{"formula": "alpha-aluminum oxide", "sg": "R-3c", "case": "Ca_Al–Cu_i complex, charge +1, spin 1/2, about C1 symmetry, nucleus: Cu with 6 O at 1.86 to 2.03 Å and 2 Al at 2.23 to 2.27 Å, part of the defect and with the most spin", "xc": "PBEsol on HSE06 geometries", "remark": "transition-metal guests' couplings missed their lab check; the orbital term is left out, and may be large", "dipolar ⁶³Cu hyperfine coupling A_dip (A∥ = A_iso + 2A_dip) [MHz]": 226}